{"formula": "complex of added H and an As dangling bond (back bonds to two Ga and one In) in the vicinity of the Al₂O₃–In₀.₅Ga₀.₅As(110) interface", "case": "0.6 Å into the In₀.₅Ga₀.₅As from interface 1, its upper (110) face against Al₂O₃", "xc": "HSE06", "remark": "one site in one model; one charge is only metastable; a lower structure may be missing; this method missed its lab check", "E(+1/0) − E_V, with E_V of In₀.₅Ga₀.₅As [eV]": -0.23}